Computed values

r²SCAN gives tetragonal CaRhIrAs₂ [I-4m2, No. 119] a states at Fermi level with spin-orbit coupling of 0.40 per eV per atom. r²SCAN predicts that MgZnO2 [P3m1] has a bulk over shear modulus of 3.35, a longitudinal sound speed of 6.36 km/s, a transverse sound speed of 2.94 km/s, a mean sound speed of 3.31 km/s, a Debye temperature of 447 K and a minimum lattice thermal conductivity of 1.4 W/(m K). r²SCAN predicts that Sr3In2Sn9 [Immm] has a plasma frequency of 4.06 eV, a rms Fermi velocity of 6.78 ×10⁵ m/s, a resistivity times mean free path of 21.9 ×10⁻¹⁶ Ω m², a lowest plasma frequency of 3.30 eV, a highest plasma frequency of 4.87 eV and a resistivity times mean free path along best axis of 15.9 ×10⁻¹⁶ Ω m². r²SCAN gives hexagonal Y₃Rh₂PdSn₃ [P-62m, No. 189] a quadrupole coupling size (Pd) of 104 MHz, a highest NQR line (Pd) of 31.2 MHz, a field gradient Vzz (Sn) of -13.8 ×10²¹ V/m² and a field gradient's asymmetry (Sn) of 0.19.